{"compound": "Cu3Au-type MnNi3", "system": "titanium at the nickel position (TiNi), on 1 of 24 sublattice sites", "method": "PET-OMat-S (machine-learned potential)", "substitution energy [eV]": -0.49}